r2SCAN gives Si substituting for Co at the coincidence interface of Si-terminated CoSi2(111) with Ta-terminated WC-type TaN(0001) (antisite coverage of 1 per 0.86 nm², lattice matching 7:12 (surface cells), θ = 10.9°, ε(TaN) = -2.2%, -2.2%) (remark: not checked against measurements; an idealized interface, with no sites tried inside the TaN; the conductor would break within itself first) a free-surface segregation energy from a substitutional site in bulk CoSi2 (negative if bound) (antisite atom on the TaN fracture surface) of -0.95 eV.